Computed values

compound	space group	system	functional	remark	result
clean W(110)	-	reaction MoCl5 → MoCl4* + Cl* at a full inhibitor layer of aniline (bound by aniline → C6H6N* + ½ H2; 2.0 per nm²), less one molecule per cell,, 1.48 nm² cell, gas at 10 Pa	transition-state theory on r2SCAN+rVV10	not checked against measurements; the product can fall back, so it assumes a further step that takes 1 s; with estimated vibrations	log10 of the net rate per site in s⁻¹ at 250 °C, for this reaction in the absence of competing ones 1.7; log10 of the net rate per site in s⁻¹ at 400 °C, for this reaction in the absence of competing ones 1.5; log10 of the net rate per site in s⁻¹ at 550 °C, for this reaction in the absence of competing ones 1.4
2H-AlN	-	pair made of a B-for-Al substitution and interstitial H, in its lowest form at each charge	r²SCAN	not checked against measurements	E(+1/-1) - E_VBM 3.33 eV; pressure coefficient of ε(+1/-1) − EV 4 meV/GPa; rate of change with pressure of EC − ET for the (+1/-1) level 38 meV/GPa
the reaction CH3C(CH)OH* + O* → CH3C(C)OH* + OH* on Ru(0001)	-	-	harmonic transition-state theory on optB88-vdW//rev-vdW-DF2	the same calculation in rev-vdW-DF2 missed its lab check on barriers	log10 of the forward reaction rate per site in s⁻¹ at unit coverages and 200 °C 0.7; log10 of the forward reaction rate per site in s⁻¹ at unit coverages and 300 °C 3.0; log10 of the forward reaction rate per site in s⁻¹ at unit coverages and 400 °C 4.7; log10 of the backward rate constant in site⁻¹ s⁻¹ at 300 °C and unit coverages 4.0
tetragonal IrO₂	P4₂/mnm	F bound to the Ir vacancy, F next to 2 Ir and 1 O, host O displaced off the lattice sites	r²SCAN	-	minimum F-Ir distance 2.05 angstrom; minimum F-O distance 2.46 angstrom; F–vacancy distance (vacancy on the nearest ideal O site) 0.03 angstrom; distance from F to the nearest Ir vacancy 1.9 angstrom